| formula | symmetry | case | measured | functional | remark | result |
|---|---|---|---|---|---|---|
| Mo₄Nb | I4/m, #87 | - | - | DFT (r2SCAN) | - | crystallographic density Dx 9.831 g cm⁻³; average distance from each atom to its closest neighbor 2.741 Å; lattice constant a 7.114 Å; c-axis length 3.182 Å; average Nb-site bond length (8 nearest neighbors) 2.773 Å |
| Hf₃Fe | Pnma, #62 | - | - | DFT (r2SCAN) | - | crystallographic density Dx 12.79 g cm⁻³; average distance from each atom to its closest neighbor 2.486 Å; lattice constant a 6.111 Å; b-axis length 8.879 Å; c-axis length 5.658 Å |
| GeSnC | F222, #22 | - | - | DFT (r2SCAN) | - | crystallographic density Dx 6.093 g cm⁻³; average distance from each atom to its closest neighbor 2.156 Å |
| Ca₆STeSe₄ | C2/m, #12 | - | - | DFT (r2SCAN) | - | crystallographic density Dx 3.703 g cm⁻³; average distance from each atom to its closest neighbor 2.926 Å; lattice constant a 7.329 Å; b-axis length 12.69 Å; c-axis length 7.317 Å; β (conventional cell) 109.3 deg |
| Hf₂TiCrN₄ | P2/m, #10 | - | - | DFT (r2SCAN) | - | crystallographic density Dx 10.21 g cm⁻³; average distance from each atom to its closest neighbor 2.166 Å |
| PtSiGe | Imma, #74 | - | - | DFT (r2SCAN) | - | crystallographic density Dx 9.611 g cm⁻³; average distance from each atom to its closest neighbor 2.513 Å; lattice constant a 5.860 Å; b-axis length 11.98 Å; c-axis length 5.824 Å |
| AgCu₄ | P4₂/m, #84 | - | - | DFT (PBEsol) | - | crystallographic density Dx 9.642 g cm⁻³; average distance from each atom to its closest neighbor 2.528 Å; lattice constant a 5.794 Å; c-axis length 7.430 Å; average Ag-site bond length (12 nearest neighbors) 2.626 Å |
| ScFeCr₂O₆ | R3, #146 | - | - | DFT (r2SCAN) | not the ground state | crystallographic density Dx 4.839 g cm⁻³; average distance from each atom to its closest neighbor 1.977 Å; lattice constant a 5.109 Å; c-axis length 13.70 Å; average Fe-site bond length (6 nearest neighbors) 2.045 Å |
| Ag₅Tl₃ | C2/m, #12 | - | - | DFT (r2SCAN) | doubtful: the cells may differ in a second way, such as a distortion that only some of them made, so their differences needn't come from the stated change | crystallographic density Dx 11.30 g cm⁻³; average distance from each atom to its closest neighbor 2.917 Å; lattice constant a 10.33 Å; b-axis length 3.401 Å; c-axis length 10.18 Å; β (conventional cell) 108.7 deg |
| Sc₄PdPt₂Ga | R3̄m, #166 | - | - | DFT (r2SCAN) | - | crystallographic density Dx 8.605 g cm⁻³; average distance from each atom to its closest neighbor 2.830 Å; lattice constant a 4.668 Å; c-axis length 22.89 Å; average Pt-site bond length (14 nearest neighbors) 3.050 Å |
| TaAl₆ | C2/m, #12 | - | - | DFT (PBEsol) | - | crystallographic density Dx 4.976 g cm⁻³; average distance from each atom to its closest neighbor 2.758 Å; lattice constant a 9.582 Å; b-axis length 2.838 Å; c-axis length 8.542 Å; β (conventional cell) 99.91 deg |
| Nb5Ni2 | I4/mmm | - | - | DFT (r2SCAN) | - | crystallographic density Dx 8.670 g cm⁻³; average distance from each atom to its closest neighbor 2.699 Å; lattice constant a 3.226 Å; c-axis length 21.43 Å; average Ni-site bond length (14 nearest neighbors) 2.826 Å |
| WCrIr6 | P4/mmm | - | - | DFT (r2SCAN) | - | crystallographic density Dx 20.22 g cm⁻³; average distance from each atom to its closest neighbor 2.721 Å; lattice constant a 5.444 Å; c-axis length 3.851 Å; average W-site bond length (12 nearest neighbors) 2.721 Å |
| Sc₂PSe | Pmmn, #59 | - | - | DFT (r2SCAN) | - | crystallographic density Dx 4.229 g cm⁻³; average distance from each atom to its closest neighbor 2.613 Å; lattice constant a 3.797 Å; b-axis length 5.365 Å; c-axis length 7.704 Å; average P-site bond length (6 nearest neighbors) 2.623 Å |
| RuPd3Ge4 | Pm | - | - | DFT (r2SCAN) | - | crystallographic density Dx 9.400 g cm⁻³; average distance from each atom to its closest neighbor 2.481 Å; lattice constant a 5.805 Å; b-axis length 3.343 Å; c-axis length 6.470 Å; β (conventional cell) 90.06 deg |
| La4RhAg3 | Pmm2 | - | - | DFT (PBEsol) | - | crystallographic density Dx 7.760 g cm⁻³; average distance from each atom to its closest neighbor 2.932 Å; lattice constant a 3.980 Å; b-axis length 4.797 Å; c-axis length 11.01 Å; average distance from the Ag site to its first coordination shell 3.051 Å |
| Hf₄SiC₅ | R3m, #160 | - | - | r2SCAN+rVV10 | - | crystallographic density Dx 9.153 g cm⁻³; average distance from each atom to its closest neighbor 2.023 Å; lattice constant a 3.379 Å; c-axis length 44.15 Å; average distance from the Hf site to its first coordination shell 2.161 Å |
| MoSe₂ | P4₂/mnm, #136 | - | MoSe2 (hexagonal, P63/mmc): density = 6.9 g/cm³ (298 K) | DFT (r2SCAN) | - | crystallographic density Dx 6.543 g cm⁻³; average distance from each atom to its closest neighbor 2.503 Å; lattice constant a 6.161 Å; c-axis length 3.395 Å; average Se-site bond length (3 nearest neighbors) 2.510 Å |
| H₂TeAsF₅ | P2₁, #4 | - | - | r2SCAN+D3(BJ) | doubtful: the cells may differ in a second way, such as a distortion that only some of them made, so their differences needn't come from the stated change | crystallographic density Dx 3.538 g cm⁻³; average distance from each atom to its closest neighbor 1.785 Å; lattice constant a 5.422 Å; b-axis length 6.904 Å; c-axis length 7.570 Å; β (conventional cell) 97.16 deg |
| PtCu₃Al₆ | P3m1, #156 | - | - | DFT (r2SCAN) | - | crystallographic density Dx 6.072 g cm⁻³; average distance from each atom to its closest neighbor 2.463 Å; lattice constant a 4.157 Å; c-axis length 10.01 Å; average Pt-site bond length (11 nearest neighbors) 2.641 Å |
| RbIrSbO₆ | P312, #149 | - | - | DFT (r2SCAN) | - | crystallographic density Dx 5.399 g cm⁻³; average distance from each atom to its closest neighbor 2.057 Å; lattice constant a 5.268 Å; c-axis length 6.341 Å; average Sb-site bond length (6 nearest neighbors) 2.005 Å |
| PdCo₆Au₂In₃ | P3m1, #156 | - | - | DFT (PBEsol) | - | crystallographic density Dx 11.09 g cm⁻³; average distance from each atom to its closest neighbor 2.471 Å; lattice constant a 4.211 Å; c-axis length 11.68 Å; average distance from the Co site to its first coordination shell 2.690 Å |
| Hf₂Nb₂B₃ | C2/m, #12 | - | - | DFT (r2SCAN) | - | crystallographic density Dx 9.280 g cm⁻³; average distance from each atom to its closest neighbor 2.282 Å; lattice constant a 10.91 Å; b-axis length 3.398 Å; c-axis length 5.669 Å; β (conventional cell) 101.8 deg |
| In₂AlGaS₄ | C2, #5 | C2-type order, 33% pairs of dissimilar atoms | - | DFT (r2SCAN) | - | crystallographic density Dx 3.808 g cm⁻³; average distance from each atom to its closest neighbor 2.437 Å; lattice constant a 19.38 Å; b-axis length 8.273 Å; c-axis length 8.090 Å; β (conventional cell) 113.5 deg |
| GeO2 | Pa-3 | - | GeO2 (amorphous): density = 3.63 g/cm³ (290 K) | DFT (r2SCAN) | - | crystallographic density Dx 6.720 g cm⁻³; average distance from each atom to its closest neighbor 1.918 Å; lattice constant a 4.694 Å; average Ge-site bond length (6 nearest neighbors) 1.918 Å |
| IrSn₂ | Fm3̄m, #225 | +1.5% (110) biaxial strain | - | DFT (r2SCAN) | - | crystallographic density Dx 10.90 g cm⁻³; average distance from each atom to its closest neighbor 2.755 Å; shortest Ir–neighbor distance in the first coordination shell 2.755 Å; distance from iridium to the furthest atom in its first coordination sphere 2.786 Å; out-of-plane strain ε⊥ for the (110) orientation -1.906 % |
| C14H10N4Se4 | P-1 | - | - | r2SCAN+D3(BJ) | - | crystallographic density Dx 2.589 g cm⁻³; average distance from each atom to its closest neighbor 1.221 Å; lattice constant a 3.081 Å; b-axis length 7.996 Å; c-axis length 14.62 Å; average distance from the Se site to its first coordination shell 1.876 Å |
| Sr12Ag2TlIn | Cmmm | - | - | DFT (r2SCAN) | - | crystallographic density Dx 3.777 g cm⁻³; average distance from each atom to its closest neighbor 3.601 Å; lattice constant a 8.121 Å; b-axis length 21.14 Å; c-axis length 8.125 Å; average Tl-site bond length (8 nearest neighbors) 3.446 Å |
| C12H6Se6 | C2/c | at 2 GPa | - | r2SCAN+D3(BJ) | - | crystallographic density Dx 3.255 g cm⁻³; average distance from each atom to its closest neighbor 1.357 Å; shortest Se–neighbor distance in the first coordination shell 1.849 Å; distance from selenium to the furthest atom in its first coordination sphere 1.920 Å |
| VMn₃Te₈ | R3̄m, #166 | - | - | rev-vdW-DF2 | - | crystallographic density Dx 6.642 g cm⁻³; average distance from each atom to its closest neighbor 2.674 Å; lattice constant a 7.476 Å; c-axis length 19.16 Å; average V-site bond length (6 nearest neighbors) 2.695 Å |
| Ti₄MoRh₃ | P4/mmm, #123 | - | - | DFT (r2SCAN) | - | crystallographic density Dx 8.242 g cm⁻³; average distance from each atom to its closest neighbor 2.661 Å; lattice constant a 3.129 Å; c-axis length 12.27 Å; average Rh-site bond length (8 nearest neighbors) 2.699 Å |
| K₂PbI₄ | Imma, #74 | - | - | DFT (PBEsol) | - | crystallographic density Dx 4.528 g cm⁻³; average distance from each atom to its closest neighbor 3.296 Å; lattice constant a 9.558 Å; b-axis length 13.03 Å; c-axis length 9.341 Å; average K-site bond length (6 nearest neighbors) 3.367 Å |